First-principles data

## BiSb3Te6 in Cm, neutral Sb vacancy (site 2 of 3), 30-atom cell
r²SCAN results
DOS near EF (about ±0.4 eV): 0.239 states/eV per atom

## CdHgSSe(11-20) slab in R3m, No. 160, 6.5 Å thick
PBE+D3 results
E_vac − E_CBM: 3.93 eV

## D0a MoNi3(100) slab, 8.4 Å thick
GGA-PBEsol results
surface energy: 2.59 J/m2

## WSiC2 in P63mc, (11-20) surface, 7.7 Å film
PET-MAD-S 1.6 (machine-learned potential) results
surface energy: 2.29 J/m2

## BiSbSeTe2 in C2/m, sheet, 2 layers
PBE+rVV10L results
VBM depth below vacuum: 4.94 eV

## GeSSe in P3m1, No. 156
PBE+D3(BJ) results
formation energy from the elements: -0.24 eV per atom

## Al2GaSiSr in P-3m1, No. 164
PW91 results
DOS near EF (about ±0.4 eV): 0.320 states/eV per atom

## Cd3S2Se in P3m1, No. 156, Cl_{S} defect (site 2 of 2), 1 of 8 replaced
r2SCAN+D3(BJ)-ATM results
substitution energy: 0.67 eV

## YF3 in Pm-3m
LDA results
conduction-band effective mass: 0.87 m₀

## rock salt CsI(001) slab, 11.4 Å thick
GGA-PBE results
theoretical smallest direct gap: 3.975 eV
lab value: bulk CsI (Pm-3m): band gap 6.1 eV (300 K, Tl-activated scintillator)

## MoGe2, (001) film, about 8 Å thick
GGA-PBE results
DOS near EF (about ±0.2 eV): 0.692 states/eV per atom

## Ga3B2As4Sb in R3m, (11-20) surface, 3.9 Å film
GGA-PBE results
E_vac − E_CBM: 3.96 eV